According to r2SCAN+rVV10, the etch step (*CH2)Si(CH3)3 + H2O(g) → *CH3 + Si(CH3)3(OH)(g) (H2O breaking the last Si-C back bond) on α-cristobalite SiO₂(101) surface with 4.9 single silanols/nm² (1.63 nm² cell) (remark: this method missed its lab check on barriers) has an activation barrier (from the adsorbed state) of 2.06 eV, a transition-state energy (relative to the separated reactants) of 1.38 eV and a reverse barrier (from the adsorbed products) of 2.85 eV.